Simulation summary

| Crystal | Case | Functional | W 5d share of the orbital emptied by vertical ionization [%] | Cl 3p share of the orbital emptied by vertical ionization [%] | Root-mean-square radius of the orbital emptied by vertical ionization [Å] |
|---|---|---|---|---|---|
| gaseous WCl2Br | name: bromodichlorotungsten | ωB97M-V//ωB97X-D3(BJ) | 74 | 24 | 1.6 |